## α-cristobalite SiO2(101) with 4.9 single silanols per nm², reaction O-BCl2* + H2O2 → O-BCl(OOH)* + HCl (co-reactant's ligand exchange; following O-H* + BCl3 → O-BCl2* + HCl; the grafted B is bonded to one O of the surface), 1.63 nm² cell
transition-state theory on HSE06-D3(BJ)//r2SCAN+rVV10 with a ωB97M-V cluster correction results
remark: r2SCAN+rVV10 missed its lab check on barriers
base-10 logarithm of the forward reaction rate (s⁻¹ per vacant site) for the gaseous reactant at 1 Torr and 100 °C: 4.2
base-10 logarithm of the forward reaction rate (s⁻¹ per vacant site) for the gaseous reactant at 1 Torr and 200 °C: 3.2
base-10 logarithm of the forward reaction rate (s⁻¹ per vacant site) for the gaseous reactant at 1 Torr and 300 °C: 2.5
base-10 logarithm of the forward reaction rate (s⁻¹ per vacant site) for the gaseous reactant at 1 Torr and 400 °C: 2.1
base-10 logarithm of the forward reaction rate constant (s⁻¹) from the adsorbed complex at 100 °C: 7.4
base-10 logarithm of the forward reaction rate constant (s⁻¹) from the adsorbed complex at 200 °C: 8.4